Computed values

Cu2 Hg1 Se1 Sn1 Te3 (Cm) / r²SCAN / Debye temperature from elastic wave velocities: 192.7 K
O5 Sb2 Si1 (Cmc2$_{1}$) / PBEsol / Debye temperature from elastic wave velocities: 381.9 K / hole effective mass (harmonic mean over directions): 1.806 m0
LuTiN2 (R-3m) / PBEsol / Debye temperature from elastic wave velocities: 637.5 K
Al2 Bi1 P1 (Pmc2$_{1}$) / PBEsol / Debye temperature from elastic wave velocities: 283.3 K